rev-vdW-DF2 gives the band of the Ge-H stretch of GeH bonded to Ge and two Si (one mode per cell) at the reacting site before the step CH3* + H* → CH4(g) (at two bonded surface atoms (Ge-CH3 and Ge-H)) on otherwise H-terminated Si(110) (cell covering 1.3 square nanometres) a ⟨d⟩ of the stretching bonds of 1.557 Å.

B2GP-PLYP-D3(BJ)//ωB97X-D3(BJ) gives gaseous AuBr2 (name: gold dibromide) (remark: this method's mean absolute error is over its lab check's limit) an adiabatic electron affinity E_ea of 4.27 eV.

PBEsol on r2SCAN geometries gives solute Li atoms in elemental silver [Fm-3m, #225] (remark: the same calculation in r2SCAN missed its lab check on differences between solutes) an equilibrium vacancy-mechanism diffusion activation energy Q, measured from its lowest-energy site of 1.68 eV.

HSE06 ΔSCF on r2SCAN+rVV10 geometries predicts that a C atom (in C3H9Si; bonded to 3 H and Si; one of 3 alike) of reacted SiHMe3 (split into C3H10OSi (with OH from the slab, with no bond to the surface) and H (on Si)) on Si0.5Ge0.5(100), with OH on each dimer's Si and H on its Ge, on alternate sides of the row (coverage 0.82 per nm²) (remark: not checked against measurements; one random arrangement of the alloy; other products may be lower) has a core-level C 1s binding-energy shift (relative to C bonded to 3 H and Si in gaseous SiHMe3) of -1.20 eV.

binary-encounter-Bethe (BEB) theory on G0W0 levels//ωB97X-D3(BJ) gives gaseous SiCl3(OMe) (name: trichloro(methoxy)silane) (remark: not checked against measurements) an electron kinetic energy at the ionisation cross-section peak (E_peak) of 74 eV.

r2SCAN ΔSCF on r2SCAN+rVV10 geometries gives a C atom (bonded to 3 H and C) of intact adsorbed HNEtMe on clean Ru(0001) (adsorbate coverage of 0.99 per nm²) (remark: its lab check passed, but had no case like this) a binding energy of the C 1s photoemission line (zero at the Fermi level, calibrated using one measured line) of 284.69 eV.

r2SCAN+rVV10 on r2SCAN geometries predicts that an Co atom dissolved interstitially in amorphous Y₂O₃ (charge state +3, E_F at midgap, averaged over the lowest-energy site of each cell) (remark: not checked against measurements; a learned potential made the glass; the glass settled further in some cells) has a solution energy relative to bulk Co of 1.87 eV and a solution energy relative to a free Co atom of -3.02 eV.

B3LYP-D4/C-PCM predicts that the aqueous cleavage of the Si-N bond of Si(OH)F2-NHSiH3 (a cluster model of silicon nitride) by two HF (3 further explicit waters, etchant at 1 mol/L, its parts already together, associative path) (remark: this method missed its lab check; ωB97M-V's Si-N barriers are far below those from measured etch rates) has a free-energy increase ΔG at 25 °C between the two states identified by ωB97M-V as setting the barrier of 42.5 kJ/mol.

one-shot HSE06 on r2SCAN+rVV10 orbitals and geometries predicts that an unsupported (111) thin film of fluorite-structured CeO₂ (Fm-3m) with 6 cation layers (p(1×2), clean surfaces, 2 Y on Ce sites plus 1 O vacancy per 102 Å², dopants one cation layer below the surface) (remark: not checked against measurements; the k-mesh can miss a band edge) has an ionization energy of the surface near the dopants of 6.74 eV and an IE (face away from the dopants) of 7.19 eV.

RPBE//r2SCAN+rVV10 gives the reaction NH2* → NH* + H* (decomposition of an adsorbed fragment; the group's H moves to a surface C atom that is bonded to its site) at the two atoms of one dimer (C-NH2 and bare C) on 2×1-reconstructed diamond(001) surface, otherwise fully H-terminated (cell cross-section 1.01 nm² parallel to the surface) (remark: r2SCAN+rVV10 missed its lab check on barriers) an activation barrier relative to the start of the reaction pathway of 1.40 eV and an activation energy for the back reaction of 1.69 eV.

DD-PBE0 on HSE06 geometries predicts that a cobalt atom occupying an aluminum lattice site (Co_{Al}) in wurtzite aluminium nitride [P6₃mc, #186] (charge -1, spin 3/2, about C3v symmetry, nucleus: Al with 4 N at 1.84 to 1.91 Å, 3.06 Å from the atom with the most spin, mean of 3 alike) has an e²qQ/h of ²⁷Al of -4.73 MHz and a Voronoi atomic spin population ρ of 0.004 electrons.

r2SCAN + T-matrix and Boltzmann transport gives a chromium atom occupying a zinc lattice site (Cr_{Zn}) in wurtzite zinc(II) oxide (within the relaxation time approximation at 300 K, 1 × 10^20 defects per cm^3, each with charge +1 and 3 unpaired electrons, no scattering by free carriers) (remark: this method missed its lab check on dopants that give free carriers; the defect's scattering is probably a little low; leaves out scattering by the defect's spin or reorientation) a frequency at which the cumulative κ_L reaches 50% of its total of 2.3 THz and a phonon mean-free-path threshold below which 50% of heat conduction occurs of 62 nm.

HSE06 on r2SCAN geometries gives an O atom (bonded to 3 In; 3.56 Å from the defect) at an O vacancy (charge +2; the missing O was bonded to 1 In and 3 Zn; nearest metals Zn at 1.8 Å, Zn at 2.0 Å, In at 2.7 Å, Zn at 2.7 Å and In at 3.3 Å) in In-Zn-O in the amorphous phase (In:Zn at. ratio 2:1) (remark: such values missed their lab check; a learned potential made the glass) a ¹⁷O quadrupolar coupling constant C_Q of 4.52 MHz.

PBE0-D3(BJ)/SMD//B3LYP-D4 gives the aqueous oxidation of the Ge-Si bond of Ge(OSiH3)3-SiH3 (a cluster model of SiGe under its native oxide) by HO2⁻ (3 further explicit waters, etchant at 1 mol/L, multistep oxidation) (remark: this method missed its lab check; the change with temperature is unreliable; another path, with a much lower barrier, may be taken instead; ωB97M-V's barriers for Ge and SiGe are far above those from measured etch rates) a base-10 logarithm of the per-bond Eyring rate in s⁻¹ at 80 °C and an etchant concentration of 1 mol L⁻¹ of 4.8.

PBEsol gives a 6-atom tungsten nucleus on the clean IrO₂(110) surface (putative global minimum, unreacted with the surface) (remark: the same calculation in r2SCAN+rVV10 missed its lab check; may include a change of the surface itself; a larger cell may hold a lower, longer shape; rests on an intact structure that is metastable against reacting with the surface; the thin slab distorts) a ΔE per atom relative to bulk metal of 1.32 eV, a mean adsorption energy per atom relative to free atoms (positive = exothermic) of 7.82 eV, an E_frag (4 + 2 atoms, fragments adsorbed) of -0.02 eV and an E_frag (3 + 3 atoms, fragments adsorbed) of 0.75 eV.

HISS gives a Ga dangling bond back-bonded to three N atoms near the Si₃N₄/GaN(1-100) interface (0.6 Å deep in GaN, measured from interface 1) (remark: one site in one model; shallow levels aren't counted) a stable charge state at the VBM of GaN of 1 e and a q (E_F at GaN CBM) of 0.00 e.